Simulation summary

Al4SrRaO8 (Imm2) | r2SCAN meta-GGA | field gradient Vzz (Al) -0.57 ×10²¹ V/m² | field gradient's asymmetry (Al) 0.68 | quadrupole coupling size (Al) 2.04 MHz | highest NQR line (Al) 0.568 MHz